r²SCAN+rVV10//rev-vdW-DF2 run on the reaction HCOOH* → HCO* + OH* on Mo(110) precovered with 1.7 (CH3)3CN per nm², 1.75 nm² cell (remark: the same calculation in rev-vdW-DF2 missed its lab check on clean surfaces' barriers; any barrier to entering the layer is left out) finished: transition-state energy relative to the gas-phase reactant = -1.71 eV
rev-vdW-DF2 run on HCOOH* → HCOO* + H* on EtCp-precovered Ir(111) (1.2 EtCp/nm²), surface cell area 1.61 nm² (remark: this method missed its lab check on clean surfaces' barriers; any barrier to entering the layer is left out) finished: transition-state energy relative to the gas-phase reactant = -0.47 eV